Computed values

oxygen vacancy close to the interface between amorphous SiO<sub>2</sub> and (-201) β-Ga<sub>2</sub>O<sub>3</sub>, 6.1 Å into the β-Ga2O3 from interface 2, at a site bonded to 4 Ga by HISS (remark: one site in one model; not converged with the cell's size; an unsure charge correction; the same calculation in HSE06 missed its lab check) → effective correlation energy U (charge +1) -0.79 eV
W on Hf's site near the interface of monoclinic HfO2(001) on amorphous SiO2, 1.1 Å into the monoclinic HfO2 from interface 2, at a site bonded to 7 O by HSE06 (remark: one site in one model; includes a wider rearrangement of the stack; this method missed its lab check) → effective correlation energy U (charge -1) 0.28 eV, effective correlation energy U (charge -2) 0.34 eV
H interstitial in the interfacial region of Al<sub>2</sub>O<sub>3</sub> on As-terminated (001) GaAs, 7.3 Å into the GaAs from interface 2, the lower As-terminated (001) face of GaAs against Al2O3, bonded to 1 As + 1 Ga at charge +1, bonded to 1 Ga at charge -1 by HSE06 (remark: one site in one model; its depth differs with its charge; this method missed its lab check) → effective correlation energy U (charge 0) -0.53 eV
oxygen interstitial in a-In<sub>2</sub>O<sub>3</sub>, at a site where it rests at charge 0 as a peroxide ion, with O bonded to In at 2.20 Å, In at 2.49 Å, In at 2.58 Å, In at 2.65 Å, and O bonded to In at 2.21 Å, In at 2.27 Å, In at 2.31 Å by HSE06 (remark: a learned potential made the glass; not checked against measurements, and a related check on crystals missed; a single hole may be bound too weakly; one site in one model; a lower form of another sort isn't counted) → effective correlation energy U -1.25 eV
oxygen interstitial close to the amorphous HfO<sub>2</sub>/amorphous Al<sub>2</sub>O<sub>3</sub> interface, 1.8 Å into the amorphous HfO2 from interface 1, bonded to 2 Al + 1 O at charge +2, bonded to 4 Al at charge -2 by r2SCAN (remark: one site in one model; the defect moves or rebonds away from this site; its depth differs with its charge; the same calculation in HSE06 missed its lab check) → effective correlation energy U (charge +1) -0.21 eV
C_i near the Al<sub>2</sub>O<sub>3</sub>/4H-SiC(0001) interface, 2.8 Å into the amorphous Al2O3 from interface 1, the Si face, (0001), of 4H-SiC against Al2O3, bonded to 1 Al + 2 O at charge +2, bonded to 2 Al + 1 H + 1 O at charge -2 by HISS (remark: one site in one model; its rebonding leaves an atom further out short of a bond; the defect moves or rebonds away from this site; its depth differs with its charge; the same calculation in HSE06 missed its lab check) → effective correlation energy U (charge +1) -0.03 eV
an N vacancy near the interface of Si3N4 on the polar faces of Al0.25Ga0.75N, 5.0 Å into the amorphous Si3N4 from interface 1, the metal face, (0001), of Al0.25Ga0.75N against Si3N4, at a site bonded to 3 Si by HISS (remark: one site in one model; includes a wider rearrangement of the stack; the carrier is trapped on other atoms nearby; the same calculation in HSE06 missed its lab check) → effective correlation energy U (charge +1) 1.84 eV
interstitial H defect in the near-interface region of model 3 of the SiO<sub>2</sub>/Si(001) stack, 1.3 Å into the amorphous SiO2 from interface 1, bonded to 1 Si at charge +1, bonded to 1 Si at charge -1 by HISS (remark: one site in one model; its rebonding leaves an atom further out short of a bond; the H stays a proton, with its electrons on the stack's own atoms; the same calculation in HSE06 missed its lab check) → effective correlation energy U (charge 0) -0.29 eV